First-principles data

- SiO2(101) (α-cristobalite, 4.9 single silanols/nm²), band of the O-H stretch of hydrogen-bonded OH bonded to Si (one mode per cell) at the reacting site before the step O-MoOCl3* + NH3 → O-MoOCl2(NH2)* + HCl (earlier: MoOCl4 binds at O-H and loses Cl as HCl), 1.6 nm² cell: PBEsol (remark: such values missed their lab check in r2SCAN+rVV10) harmonic frequency 3431 cm-1